First-principles data

| compound | symmetry | functional | electronic DOS in a window of about ±0.2 eV centered on the Fermi energy [states/eV per atom] |
|---|---|---|---|
| Cu$_{5}$Ga | Cmmm, No. 65 | vdW-DF2 | 0.315 |